Relaxed structures from a DFT study of interstitial Li at the perfect screw dislocation in GaAs (F-43m)

They can include metastable forms and reference structures, such as a clean host or a free molecule. Learned potentials proposed many of the starting structures, and made any amorphous part.

The defect in the dipole's cell (As288Ga288Li, charge +1), relaxed in r2SCAN:
577
Lattice="21.2493 -19.6576 2.0034 20.655 19.6576 -2.0062 0 0 16.0337" pbc="T T T"
Ga 30.107 10.236 -0.973
As 27.775 9.471 -0.754
Ga 13.838 6.887 -0.676
As 13.843 9.341 -0.746
As 25.459 6.187 -0.562
Ga 16.155 10.177 -0.596
Ga 23.12 10.265 -0.566
As 16.154 12.634 -0.561
Ga 25.429 13.56 -0.592
As 18.508 6.125 -0.504
Ga 20.816 6.969 -0.486
As 20.808 9.423 -0.528
As 23.113 12.72 -0.506
Ga 18.463 13.476 -0.472
Ga 18.536 3.673 -0.359
As 18.44 15.93 -0.325
Ga 20.74 16.785 -0.295
Ga 40.735 0.403 0.025
As 20.664 19.233 -0.031
Ga 5.791 0.482 0.112
As 25.698 -3.658 0.394
Ga 14.122 -2.955 0.382
Ga 30.027 0.527 0.429
As 5.689 2.921 0.385
Ga 35.991 3.616 0.427
Ga 28.01 -2.816 0.478
As 33.676 2.746 0.597
Ga 8.005 3.693 0.621
As 11.854 -3.883 0.692
As 8.009 6.159 0.735
As 30.404 -6.951 0.842
Ga 11.812 -6.297 0.771
Ga 31.288 6.956 0.9
As 10.335 9.398 0.985
As 31.291 9.412 0.979
As 9.46 -6.968 1.118
Ga 10.329 6.935 1.065
Ga 32.712 -6.154 1.2
As 28.944 6.242 1.21
Ga 12.666 10.169 1.21
As 32.699 -3.665 1.294
As 12.727 2.783 1.331
Ga 28.923 3.82 1.3
Ga 26.612 10.284 1.294
As 15.016 6.091 1.375
As 17.323 9.379 1.426
As 24.294 9.458 1.422
As 26.616 12.743 1.364
Ga 14.981 13.447 1.429
Ga 7.041 -2.767 1.528
Ga 15.029 3.633 1.522
As 21.986 6.159 1.526
Ga 17.329 6.923 1.477
Ga 24.295 7.004 1.452
Ga 19.634 10.219 1.477
As 19.624 12.674 1.527
Ga 21.934 13.516 1.523
As 4.739 -3.639 1.585
Ga 35.034 -2.928 1.583
As 26.643 2.907 1.579
As 10.713 -0.569 1.66
As 19.706 2.852 1.682
Ga 22.004 3.705 1.669
As 21.899 15.968 1.681
As 34.897 -0.482 1.91
Ga 12.946 0.368 1.918
Ga 26.598 0.444 1.892
As 17.5 -0.453 2.025
As 24.337 -0.4 1.983
Ga 2.286 0.439 2.004
Ga 19.789 0.405 1.973
Ga 37.226 0.378 2.006
As 6.958 -0.333 2.095
As 20.01 -16.805 2.291
Ga 22.314 -15.952 2.307
As 22.193 -3.694 2.29
Ga 17.569 -2.904 2.276
Ga 24.491 -2.841 2.33
As 22.286 -13.499 2.444
As 19.921 -6.988 2.443
Ga 22.231 -6.147 2.448
As 15.269 -3.752 2.404
As 37.172 2.817 2.384
Ga 4.536 3.729 2.407
Ga 17.631 -12.74 2.49
Ga 24.597 -12.664 2.518
As 17.621 -10.284 2.542
As 24.593 -10.205 2.549
Ga 19.935 -9.444 2.492
Ga 15.28 -6.206 2.538
As 15.313 -13.58 2.588
As 26.91 -6.908 2.609
As 29.265 -3.63 2.615
Ga 10.612 -2.914 2.612
Ga 26.906 -9.366 2.682
As 9.176 3.011 2.723
Ga 32.486 3.648 2.738
Ga 12.967 -9.476 2.757
As 12.969 -7.028 2.772
Ga 29.24 -6.106 2.787
As 32.479 6.108 2.832
Ga 30.006 0.626 3.018
Ga 30.112 10.25 3.037
Ga 9.076 0.606 3.068
As 11.523 6.106 3.137
As 33.92 -7.036 3.198
Ga 8.289 -6.099 3.187
Ga 11.524 3.639 3.231
As 30.13 3.03 3.255
Ga 13.84 6.915 3.337
Ga 27.778 7.01 3.271
As 13.831 9.377 3.267
As 27.784 9.464 3.266
As 8.315 -3.629 3.362
Ga 31.563 -2.929 3.361
As 25.464 6.192 3.448
Ga 16.151 10.189 3.412
Ga 23.118 10.256 3.442
As 16.143 12.646 3.448
Ga 25.426 13.55 3.409
As 18.501 6.114 3.505
Ga 20.811 6.96 3.521
As 20.806 9.415 3.479
As 23.112 12.71 3.5
Ga 18.455 13.484 3.538
As 36.222 -3.754 3.568
Ga 3.545 -2.833 3.649
As 16.216 2.81 3.586
Ga 25.475 3.742 3.571
Ga 38.524 -2.905 3.696
As 23.178 2.89 3.69
Ga 18.525 3.659 3.651
As 18.426 15.94 3.687
Ga 20.728 16.792 3.719
As 38.459 -0.453 3.947
As 27.886 -0.344 3.883
As 3.387 -0.395 3.991
As 20.958 -0.424 3.998
Ga 16.264 0.372 3.969
Ga 23.231 0.443 3.968
Ga 40.753 0.404 4.001
As 20.638 19.24 3.995
As 13.937 -0.483 4.07
Ga 5.655 0.438 4.076
Ga 33.914 0.38 4.057
As 23.482 -16.771 4.287
Ga 18.832 -15.996 4.326
As 18.736 -3.727 4.294
Ga 21.034 -2.873 4.266
As 31.687 -0.579 4.325
Ga 18.761 -6.18 4.441
As 25.687 -3.643 4.395
Ga 14.078 -2.927 4.389
As 5.71 2.906 4.395
As 18.803 -13.541 4.472
As 25.762 -13.475 4.529
Ga 21.116 -12.697 4.457
As 21.105 -10.241 4.498
Ga 23.42 -9.402 4.536
As 16.453 -7.021 4.528
As 23.409 -6.944 4.477
Ga 27.989 -2.784 4.455
Ga 35.994 3.64 4.452
Ga 14.151 -12.758 4.639
Ga 16.46 -9.474 4.563
Ga 25.723 -6.105 4.568
As 33.686 2.791 4.638
Ga 28.076 -12.658 4.701
As 14.147 -10.308 4.71
As 28.076 -10.205 4.708
As 11.745 -3.663 4.678
Ga 7.998 3.831 4.681
Ga 11.76 -6.147 4.772
As 7.988 6.253 4.758
Ga 30.401 -9.429 4.937
As 30.41 -6.972 4.854
Ga 31.285 6.946 4.903
As 10.338 9.41 4.995
As 31.289 9.404 4.982
As 9.451 -6.946 5.135
Ga 10.333 6.951 5.071
Ga 32.763 -6.308 5.198
As 28.961 6.175 5.238
As 32.808 -3.89 5.278
Ga 12.665 10.178 5.253
Ga 26.603 10.289 5.297
As 12.72 2.733 5.369
Ga 28.941 3.718 5.354
As 15.011 6.073 5.379
As 17.322 9.376 5.43
As 24.29 9.452 5.43
As 26.6 12.74 5.374
Ga 7.061 -2.81 5.501
Ga 15.026 3.608 5.537
As 21.983 6.159 5.534
Ga 17.325 6.917 5.484
Ga 24.291 6.998 5.46
Ga 19.635 10.218 5.482
As 19.629 12.675 5.53
Ga 14.981 13.444 5.452
Ga 21.94 13.52 5.528
As 4.746 -3.655 5.585
Ga 35.077 -2.958 5.59
As 26.635 2.929 5.589
Ga 9.041 0.554 5.673
As 19.707 2.852 5.687
Ga 22.006 3.707 5.671
As 21.911 15.976 5.682
As 35.147 -0.506 5.932
Ga 19.781 0.403 5.949
Ga 26.717 0.491 5.861
As 17.5 -0.46 5.973
As 6.833 -0.39 6.026
As 24.426 -0.383 5.989
Ga 2.279 0.439 6.05
Ga 37.39 0.38 6.018
Ga 12.851 0.328 6.133
As 20.01 -16.807 6.294
Ga 22.313 -15.96 6.31
As 22.206 -3.683 6.306
Ga 17.561 -2.908 6.27
Ga 24.507 -2.827 6.344
As 15.263 -3.76 6.384
As 37.199 2.813 6.385
Ga 4.532 3.728 6.389
As 22.288 -13.505 6.45
Ga 17.635 -12.73 6.501
Ga 24.599 -12.665 6.527
Ga 19.939 -9.437 6.504
As 19.927 -6.981 6.456
Ga 15.278 -6.213 6.533
Ga 22.238 -6.14 6.459
As 15.32 -13.563 6.609
As 17.625 -10.275 6.555
As 24.589 -10.211 6.556
As 26.898 -6.933 6.61
As 29.22 -3.66 6.592
Ga 12.963 -9.479 6.73
Ga 26.907 -9.392 6.684
As 12.96 -7.026 6.719
As 9.171 2.867 6.655
Ga 29.217 -6.122 6.784
Ga 10.61 -3.016 6.825
Ga 32.447 3.652 6.775
As 32.462 6.113 6.846
As 31.667 -0.607 6.893
Ga 30.106 10.237 7.043
As 10.697 -0.591 7.083
As 11.507 6.099 7.14
Ga 8.268 -6.107 7.208
Ga 31.558 -3.035 7.161
Ga 11.479 3.637 7.206
As 33.914 -7.026 7.268
As 30.126 2.897 7.331
Ga 13.838 6.887 7.341
Ga 27.768 7.025 7.253
As 13.843 9.341 7.272
As 27.776 9.469 7.262
As 8.272 -3.651 7.402
Ga 16.155 10.177 7.421
Ga 23.121 10.264 7.449
Ga 25.43 13.559 7.423
As 18.509 6.125 7.513
As 25.462 6.188 7.455
Ga 20.817 6.968 7.53
As 20.809 9.423 7.488
As 16.153 12.634 7.457
As 23.113 12.72 7.51
Ga 18.462 13.476 7.545
As 36.215 -3.76 7.605
Ga 3.561 -2.825 7.65
As 16.24 2.817 7.601
Ga 25.471 3.737 7.599
Ga 38.516 -2.908 7.721
As 23.172 2.89 7.696
Ga 18.537 3.674 7.657
As 18.439 15.93 7.692
Ga 20.74 16.785 7.722
Ga 33.818 0.334 7.853
Ga 23.228 0.441 7.948
As 38.454 -0.46 8.019
As 3.487 -0.382 8.004
As 20.936 -0.418 7.996
As 27.77 -0.397 7.961
Ga 16.427 0.381 7.971
Ga 40.736 0.403 8.042
As 20.664 19.233 7.987
As 14.187 -0.505 8.057
Ga 5.791 0.482 8.129
Ga 29.971 0.569 8.205
As 23.475 -16.768 8.299
Ga 18.844 -15.986 8.335
As 18.723 -3.72 8.3
Ga 21.023 -2.867 8.269
Ga 18.753 -6.175 8.449
As 25.694 -3.661 8.407
Ga 14.123 -2.954 8.399
As 5.689 2.921 8.402
Ga 35.988 3.613 8.444
As 18.811 -13.536 8.479
As 25.765 -13.474 8.54
Ga 21.122 -12.696 8.463
As 21.109 -10.242 8.506
Ga 23.421 -9.405 8.545
As 16.441 -7.013 8.538
As 23.409 -6.949 8.487
Ga 28.006 -2.823 8.491
Ga 16.45 -9.469 8.573
Ga 25.723 -6.117 8.574
As 33.676 2.736 8.613
Ga 8.004 3.693 8.638
Ga 14.136 -12.742 8.651
Ga 28.072 -12.636 8.745
As 14.127 -10.281 8.719
As 28.076 -10.186 8.733
As 11.854 -3.882 8.709
Ga 11.812 -6.297 8.788
As 8.009 6.159 8.752
Ga 30.408 -9.418 8.95
As 30.402 -6.951 8.858
Ga 31.289 6.963 8.917
As 10.335 9.397 9.002
As 31.293 9.417 8.996
As 9.461 -6.967 9.135
Ga 10.329 6.935 9.081
Ga 32.711 -6.157 9.215
As 28.943 6.258 9.234
Ga 12.665 10.169 9.228
As 32.7 -3.669 9.304
As 12.727 2.783 9.348
Ga 28.944 3.838 9.316
Ga 26.613 10.286 9.308
As 15.016 6.091 9.392
As 17.323 9.379 9.443
As 24.294 9.459 9.438
As 26.616 12.744 9.38
Ga 14.98 13.447 9.447
Ga 7.041 -2.768 9.544
Ga 15.029 3.633 9.538
As 21.987 6.16 9.543
Ga 17.329 6.924 9.493
Ga 24.295 7.005 9.466
Ga 19.635 10.219 9.493
As 19.625 12.673 9.544
Ga 21.934 13.516 9.54
As 4.74 -3.64 9.601
Ga 35.033 -2.929 9.601
As 26.657 2.925 9.597
As 10.713 -0.569 9.676
As 19.708 2.853 9.698
Ga 22.006 3.706 9.682
As 21.899 15.968 9.698
As 34.893 -0.482 9.919
Ga 12.946 0.368 9.935
Ga 26.609 0.469 9.909
As 17.502 -0.452 10.041
As 24.353 -0.395 10.007
Ga 2.286 0.439 10.021
Ga 19.792 0.406 9.987
Ga 37.223 0.377 10.021
As 6.958 -0.333 10.112
As 20.011 -16.805 10.307
Ga 22.314 -15.952 10.324
As 22.197 -3.691 10.307
Ga 17.57 -2.903 10.293
Ga 24.497 -2.838 10.346
As 15.27 -3.751 10.42
As 37.173 2.816 10.399
Ga 4.536 3.729 10.424
As 22.286 -13.499 10.461
Ga 17.63 -12.741 10.506
Ga 24.597 -12.664 10.535
Ga 19.935 -9.444 10.509
As 19.923 -6.987 10.46
Ga 22.232 -6.145 10.465
As 15.312 -13.582 10.604
As 17.621 -10.284 10.558
As 24.592 -10.206 10.565
As 26.907 -6.91 10.625
Ga 15.281 -6.204 10.555
As 29.256 -3.635 10.631
Ga 10.612 -2.914 10.629
Ga 26.905 -9.367 10.698
As 9.176 3.011 10.74
Ga 12.969 -9.473 10.774
As 12.97 -7.026 10.789
Ga 29.237 -6.11 10.804
Ga 30.063 0.588 10.796
Ga 32.481 3.642 10.751
As 32.478 6.104 10.845
Ga 9.076 0.606 11.085
Ga 30.112 10.253 11.053
As 33.919 -7.035 11.216
Ga 8.289 -6.098 11.204
Ga 11.524 3.639 11.248
As 11.523 6.106 11.154
As 30.127 2.997 11.275
Ga 27.772 7.023 11.283
As 13.831 9.378 11.284
As 27.782 9.474 11.285
As 8.315 -3.629 11.378
Ga 31.555 -2.944 11.364
Ga 13.84 6.916 11.353
Ga 16.151 10.189 11.429
Ga 25.426 13.55 11.425
As 18.501 6.114 11.521
As 25.462 6.197 11.466
Ga 20.81 6.961 11.536
As 20.806 9.415 11.495
Ga 23.118 10.257 11.458
As 16.144 12.646 11.465
As 23.112 12.711 11.517
As 36.22 -3.754 11.586
As 16.216 2.811 11.602
Ga 25.474 3.747 11.582
Ga 18.455 13.484 11.555
Ga 38.523 -2.905 11.713
Ga 3.545 -2.834 11.665
As 23.178 2.894 11.707
Ga 18.524 3.659 11.666
As 18.426 15.94 11.704
Ga 20.728 16.792 11.735
As 27.92 -0.338 11.907
As 38.456 -0.453 11.964
As 3.387 -0.395 12.008
As 20.956 -0.423 12.015
Ga 16.263 0.372 11.984
Ga 23.227 0.447 11.978
Ga 40.751 0.404 12.018
As 20.637 19.24 12.011
As 13.936 -0.483 12.086
Ga 5.655 0.438 12.093
Ga 33.917 0.381 12.069
As 23.482 -16.771 12.304
Ga 18.832 -15.996 12.343
As 18.737 -3.726 12.311
Ga 21.035 -2.873 12.282
As 31.683 -0.582 12.29
As 25.69 -3.643 12.413
Ga 14.079 -2.926 12.406
As 5.711 2.906 12.412
As 18.803 -13.541 12.489
As 25.762 -13.475 12.546
Ga 21.117 -12.697 12.474
As 21.106 -10.241 12.515
As 16.454 -7.021 12.545
As 23.41 -6.943 12.494
Ga 18.762 -6.18 12.458
Ga 27.993 -2.788 12.48
Ga 35.998 3.64 12.468
Ga 16.46 -9.475 12.58
Ga 23.42 -9.402 12.553
Ga 25.725 -6.106 12.585
As 33.689 2.792 12.649
Ga 14.15 -12.76 12.654
Ga 28.076 -12.658 12.718
As 14.147 -10.31 12.726
As 28.076 -10.205 12.725
As 11.745 -3.662 12.695
Ga 7.998 3.831 12.698
Ga 11.76 -6.145 12.789
As 7.988 6.253 12.775
As 30.41 -6.973 12.871
Ga 31.295 6.949 12.916
Ga 30.402 -9.43 12.954
As 10.338 9.41 13.012
As 31.29 9.406 12.998
Ga 10.334 6.951 13.088
As 9.452 -6.943 13.152
Ga 32.762 -6.304 13.215
As 32.803 -3.884 13.292
As 28.963 6.199 13.253
Ga 12.664 10.18 13.27
Ga 26.6 10.293 13.316
As 12.72 2.733 13.386
Ga 28.933 3.758 13.366
As 15.011 6.073 13.396
As 17.322 9.376 13.446
As 24.289 9.454 13.448
As 26.6 12.742 13.392
Ga 7.061 -2.81 13.518
Ga 17.325 6.917 13.501
Ga 24.288 7.001 13.477
Ga 19.635 10.218 13.499
As 19.629 12.675 13.546
Ga 14.981 13.444 13.469
Ga 21.941 13.52 13.544
As 4.747 -3.655 13.601
Ga 35.074 -2.956 13.607
Li 29.667 0.812 13.633
As 26.631 2.93 13.606
Ga 15.026 3.608 13.554
As 21.981 6.161 13.551
Ga 9.041 0.554 13.69
As 19.705 2.852 13.703
Ga 22.003 3.709 13.687
As 21.912 15.976 13.698
Ga 26.675 0.482 13.884
As 17.497 -0.461 13.988
As 35.139 -0.503 13.952
As 6.833 -0.39 14.042
As 24.403 -0.393 14.007
Ga 19.776 0.404 13.964
Ga 37.385 0.379 14.035
Ga 12.851 0.328 14.15
Ga 2.279 0.439 14.066
As 20.009 -16.808 14.311
Ga 22.313 -15.96 14.326
As 22.205 -3.685 14.323
Ga 17.56 -2.908 14.287
As 15.262 -3.761 14.401
Ga 24.508 -2.838 14.365
As 37.2 2.813 14.403
Ga 4.532 3.728 14.406
As 22.288 -13.505 14.467
Ga 17.636 -12.731 14.518
Ga 24.599 -12.665 14.544
Ga 19.939 -9.438 14.521
As 19.927 -6.982 14.473
Ga 15.278 -6.213 14.55
Ga 22.238 -6.142 14.477
As 15.32 -13.564 14.625
As 17.625 -10.275 14.572
As 24.589 -10.211 14.573
As 26.898 -6.933 14.628
As 29.22 -3.663 14.614
Ga 12.965 -9.478 14.747
Ga 26.907 -9.393 14.701
As 12.961 -7.026 14.735
As 9.171 2.867 14.672
Ga 29.218 -6.126 14.802
Ga 10.61 -3.015 14.842
Ga 32.45 3.648 14.783
As 32.463 6.109 14.862
As 31.669 -0.603 14.963
As 10.697 -0.591 15.101
Ga 8.268 -6.106 15.225
Ga 31.556 -3.038 15.181
Ga 11.479 3.637 15.223
As 11.508 6.1 15.157
As 33.913 -7.023 15.285
As 30.133 2.862 15.343
Ga 27.763 7.028 15.276
As 8.272 -3.65 15.419
As 36.215 -3.759 15.621
As 16.24 2.816 15.618
Ga 25.464 3.736 15.621
Ga 38.516 -2.907 15.737
Ga 3.561 -2.825 15.667
As 23.166 2.891 15.712
Ga 33.83 0.348 15.885
As 38.452 -0.46 16.035
As 3.487 -0.382 16.02
As 20.925 -0.42 16.01
As 27.8 -0.382 15.977
Ga 16.426 0.381 15.988
Ga 23.213 0.443 15.97
As 14.187 -0.505 16.074
As 23.475 -16.768 16.316
As 18.72 -3.721 16.316
Ga 21.02 -2.869 16.287
Ga 18.844 -15.986 16.352
As 18.811 -13.535 16.496
Ga 21.122 -12.696 16.48
As 21.109 -10.241 16.523
As 23.411 -6.948 16.504
Ga 18.752 -6.176 16.466
As 25.765 -13.474 16.557
Ga 16.449 -9.47 16.59
Ga 23.422 -9.404 16.562
As 16.44 -7.014 16.554
Ga 25.726 -6.116 16.593
Ga 14.138 -12.743 16.667
As 14.126 -10.282 16.735
Ga 28.072 -12.636 16.762
As 28.076 -10.185 16.751
Ga 30.409 -9.418 16.967
